First-principles data

bare Ru(0001), surface Ru atom (bonded to 9 Ru, and to Br of the adsorbate; level with the adsorbate-free surface's top heavy atom; one of 4 alike) beside intact adsorbed TiBr4, coverage 0.99 per nm² | RPBE ΔSCF on r2SCAN+rVV10 geometries (remark: its lab check passed, but had no case like this; partly dissociated, with a bond stretched by over 18%) | Ru 3d5/2 core-level binding energy relative to E_F (calibrated against one experimental peak): 279.65 eV | ΔBE(Ru 3d5/2) vs. the substrate peak: -0.35 eV